[WC] ZnNi2Mn in I4/mmm, #139: magnetic moment per atom = 1.01 Bohr magnetons per atom
[PBEsol+DMFT] Ni2FeNb(100) slab in I4/mmm, #139, film thickness 9.0 Å: long-time d-shell moment in the paramagnet (maximum over sites) = 2.538 Bohr magnetons, largest instantaneous d-electron local moment = 2.736 Bohr magnetons
[DFT-PBEsol] TiMn7In in Imm2 (remark: doubtful): atomic volume = 12.2 A^3/atom
[DFT-PBEsol] K2NaSbO4 in I-4, (100) surface, 6.1 Å film: calculated minimum direct energy gap = 2.897 eV
[optPBE-vdW] Zn2Ag3Sc(10-10) slab in P63/mmc, #194, film thickness 11.6 Å (remark: doubtful: it includes the strain energy of another functional's geometry): surface energy σ = 1.08 J m⁻²
[DFT-PBEsol] WTaSi4(101) slab in P4/mmm, #123, film thickness 12.0 Å: surface energy σ = 2.43 J m⁻²
[PET-OMat-S (machine-learned potential)] Ir2Mo5Nb in P-4m2, #115, substitutional Fe impurity at the Mo site (site 1 of 2), 1-in-20 replacement: substitution energy E_sub = 0.43 eV
[DFT (r2SCAN)] Sn5Ge7 in P3, #143, substitutional Bi impurity at the Sn site (next to 1 Ge and 3 Sn), 1-in-15 replacement: density of states within about 0.4 eV of the Fermi energy = 0.181 states/eV per atom
[DFT (r2SCAN)] GaMgNO(100) slab in Pca21, #29, film thickness 8.4 Å: surface energy σ = 1.66 J m⁻²
[DFT-PBEsol] InPdZr6 in Pm-3, #200, neutral missing Pd atom, pure-element reservoirs, 32-atom supercell: formation energy E_f = 3.96 eV
[DFT-PBEsol] In6N3PAs2(10-10) slab in P31m, #157, film thickness 5.8 Å: calculated Eg = 0.43 eV
[DFT-PBEsol] Sn4Ni3PdSr2 in P-4m2, #115: density of states within about 0.4 eV of the Fermi energy = 0.605 states/eV per atom
[DFT (r2SCAN)] CuRb2Cl2Br2(001) slab in Cmce, #64, film thickness 3.6 Å: surface energy σ = 0.15 J m⁻²
[hybrid DFT (HSE06)] Ti2Al2BaO8 in P-3, #147, neutral Ti-on-Al antisite, pure-element reservoirs, 26-atom supercell (remark: doubtful: it includes the strain energy of another functional's geometry): formation energy E_f = 1.26 eV
[GAM] Mo6Ti in Fmmm, #69: density of states within about 0.2 eV of the Fermi energy = 0.710 states/eV per atom
[r2SCAN+SOC] Rh4Ge3Si in Pm, #6: density of states within about 0.4 eV of the Fermi energy = 0.421 states/eV per atom